Computed values

Formula & Space group & System & Functional & Result & observed \\
\hline
ZrN & Cmcm & neutral Zr vacancy, under +2.25% of biaxial strain in the (10-10) plane, 32-atom cell, Zr-rich & GGA-PBE & defect formation energy 4.1 eV & - \\
SrCu$_2$Sb$_2$ & Cmme & $\mathrm{Si_{Sb}}$ center (5-fold site), substituted fraction x = 1/12 & GGA-PBEsol & density of states within about 0.4 eV of the Fermi level 0.295 states/eV per atom & - \\
rhombohedral ferric fluoride & - & biaxially strained by +1.5% in the (0001) plane & PBEsol0 & calculated widest gap near the Fermi level 6.242 eV; calculated gap between filled and empty levels 6.242 eV; largest spin moment on one atom 4.128 μB & unstrained FeF3 (rhombohedral, R-3c): ordered moment = 4.45 μB (for Fe, neutron diffraction) \\
Sr$_2$ZrTiO$_6$ & I4/m & $\mathrm{Cl_{O}}$ center (6-fold site), substituted fraction x = 1/18 & r²SCAN & lattice constant a 5.658 Å; lattice constant c 8.416 Å; mean distance from the doped site to its 2 nearest neighbours 2.447 Å; change in volume per atom 4.006 % & - \\